When an Al3As2Sb(10-10) slab (space group #186) (10.7 Å film) is calculated with HSE06 hybrid DFT, the calculated min. direct gap is 1.463 eV.